When an In atom (bonded to 5 O at 2.07 to 2.37 Å) in amorphous In₂O₃ (a-In₂O₃) (undefected host, quenched structure no. 5) is calculated with HSE06 on r2SCAN geometries (remark: such values missed their lab check, which had only other elements; a learned potential made the glass), the quadrupole coupling C_Q of ¹¹⁵In is -215 MHz.
We ran rev-vdW-DF2 on the elementary step Ta(CH₃)₂(NH)Cl(ad) → Ta(CH₃)(NH)Cl(ad) + CH₃(ad) on ε-TaN(10-11) terminated by N atoms (remark: this method missed its lab check) and found that its activation barrier from the adsorbed reactant is 0.66 eV.
We ran ωB97X-D3(BJ) on the gas-phase ligand exchange Ti(CH3)Cl3 + Al(N(CH3)2)3 → Ti(N(CH3)2)(CH3)Cl2 + Al(N(CH3)2)2Cl and found that its Ti-Cl distance (reacting bond in the first reactant) is 2.17 Å, its Ti-Cl Mayer bond order (reacting bond in the first reactant) is 1.15, its Hirshfeld charge on the Ti in the first reactant is 0.45 e, its Al-N distance (reacting bond in the second reactant) is 1.78 Å, its Al-N Mayer bond order (reacting bond in the second reactant) is 1.11 and its Hirshfeld charge on the Al in the second reactant is 0.58 e.
When an In atom (neighbours O at 2.09, 2.11, 2.11, 2.16 and 2.36 Å; H at 1.98 Å; nearest metal Zn at 3.31 Å; 1.95 Å from the defect) at an O vacancy holding one H (charge +1; as H on metal; the missing O was bonded to 3 In and 1 Zn; nearest metals In at 1.9 Å, In at 2.3 Å, In at 2.3 Å, Zn at 2.7 Å and In at 3.3 Å) in a-In-Zn-O (cation ratio In:Zn = 2:1) is calculated with LAK on r2SCAN geometries (remark: such values missed their lab check, which had only other elements; a learned potential made the glass; the sign means little, as η is near 1), the quadrupole coupling C_Q of ¹¹⁵In is -132 MHz and the field-gradient asymmetry η is 0.99.